Calculated properties

| Compound | Case | Method | Remark | net areal density of Ni atoms added per cycle at 300 °C [atoms/nm²] |
|---|---|---|---|---|
| Ni(111) substrate under thermal ALD of Ni (Ni(dmap)2 dose, then CH3OH) | doses: 10 Pa for 2 s then 100 Pa for 10 s, with 5 s purges, dmap: 1-dimethylamino-2-propoxide | a mean-field microkinetic model on optB88-vdW//rev-vdW-DF2 (worse than guessing on published processes) | this model missed its lab check; the model has no sink for the precursor's carbon, so any that stays limits growth; unlimited, CVD-like growth from an endless supply of gas, with solid C favoured; the precursor alone deposits more if its residues can form a compound | 0.47 |